Computed values

r2SCAN meta-GGA gives monoclinic VPd6Ag3 (P21/m) a formation enthalpy of -0.14 eV atom⁻¹.

r2SCAN+rVV10 gives orthorhombic EuHgSnS4 (Ama2) a formation enthalpy of -0.99 eV atom⁻¹.

r2SCAN+rVV10 predicts that orthorhombic Ba3AsN (Pnma) has a formation enthalpy of -1.04 eV atom⁻¹.

r2SCAN+rVV10 predicts that monoclinic C12H10Br2FeN2O6 (P21/c) has a formation enthalpy of -0.43 eV atom⁻¹.

r2SCAN meta-GGA gives rhombohedral Y3Pd8Ag (R3m) a formation enthalpy of -0.72 eV atom⁻¹.

r2SCAN+U gives monoclinic K3BiPu2O9 (C2) a formation enthalpy of -2.29 eV atom⁻¹.

r2SCAN meta-GGA gives orthorhombic TiRh8Sn2 (Immm) a formation enthalpy of -0.37 eV atom⁻¹.

r2SCAN meta-GGA predicts that tetragonal Ta4CuGa (I422) has a formation enthalpy of -0.15 eV atom⁻¹.

r2SCAN meta-GGA predicts that triclinic V3W6Mo (P-1) has a formation enthalpy of -0.08 eV atom⁻¹.

r2SCAN meta-GGA predicts that monoclinic Pd2Au (C2/c) has a formation enthalpy of -0.04 eV atom⁻¹.

r2SCAN meta-GGA gives Sr2AuGa3Al4 (P-4m2) a formation enthalpy of -0.48 eV atom⁻¹.

r2SCAN meta-GGA gives LaScGa3 (Cmcm) a formation enthalpy of -0.73 eV atom⁻¹.